## Nb2IrPd, (110)-cut slab, film thickness ~8 Å
WC results
DOS within ~0.2 eV of EF: 0.912 states/eV per atom